Computed values

compound & system & theory & e²qQ/h for ⁶⁹Ga [MHz] & quadrupolar asymmetry parameter η$_Q$ & integrated spin magnetization in the atom's Voronoi volume [electrons] & atomic s spin population ρ$_s$ (PAW sphere) [electrons] & site-projected net spin of p character (PAW sphere) [electrons] & d-projected spin magnetization within the atom's PAW sphere [electrons] \\
\hline
α-gallium mononitride & ruthenium incorporated on the gallium sublattice, charge 0, spin 1/2, about Cs symmetry, nucleus: Ga with 4 N at 1.91 to 1.95 Å, 3.25 Å from the atom with the most spin, mean of 2 alike & HSE06 hybrid DFT & -5.00 & 0.43 & 0.013 & 0.001 & 0.002 & 0.005 \\